Calculated properties

Crystal & Space group & Theory & Result \\
\hline
Eu2IBr3 & P63mc & r2SCAN+rVV10 & mean atoms-in-molecules (AIM) charge on Eu 1.52 e; mean atoms-in-molecules (AIM) charge on I -0.72 e; mean atoms-in-molecules (AIM) charge on Br -0.77 e \\
La3Au2Sb3 & P63/mmc & r2SCAN+rVV10 & mean atoms-in-molecules (AIM) charge on La 1.60 e; mean atoms-in-molecules (AIM) charge on Au -0.95 e; mean atoms-in-molecules (AIM) charge on Sb -0.97 e \\